Computed values

## TiN [Fm-3m], (7 11 9) surface, unreconstructed, vicinal to Ti-ended (111), second lowest-energy edge termination in PBEsol at midway chemical potentials, whose least coordinated atom is Ti with 2 neighbours, stoichiometric
RPBE on rescaled PBEsol geometries results
remark: not checked against measurements
work function: 4.0 eV

## Ni [Fm-3m, no. 225], (221) surface, non-reconstructed, misoriented from the (111) plane
r2SCAN+rVV10 on rescaled PBEsol geometries results
remark: not checked against measurements
work function: 4.6 eV
measured: Ni (Fm-3m): work function = 5.22 eV

## ZnCu [Pm-3m, no. 221], (111) surface, 16.9 Å thick slab, stepped cut, 4.13 × 7.15 Å surface cell
r2SCAN meta-GGA results
remark: may depend on the slab's thickness
work function: 4.4 eV

## TiGe2 [Fddd], (001) surface, C54 structure, axes b < a < c, 17.5 Å slab, relaxed in the 1×1 cell, cut between atomic planes 2.19 Å apart, with Ti and Ge outermost on both sides
r2SCAN meta-GGA results
remark: the slab may have begun to change phase, so it may depend on the thickness
work function: 4.2 eV

## Ga2O3 [C2/m, no. 12], cleavage fracture along a (100) sheet of H_i defects, β-Ga2O3 prototype (b shortest, a longest, β = 104°), H density 5.64 per nm² = 1 per in-plane primitive cell, neutral cell, interplanar spacing at the cut 1.83 Å, symmetric O termination, H retained on the relaxed faces
r2SCAN meta-GGA results
work function (of the face with H): 2.8 eV